Computed values

Sc2InN3 (space group P4/mmm) by DFT (r2SCAN) -> V/N 11.8 Å^3/atom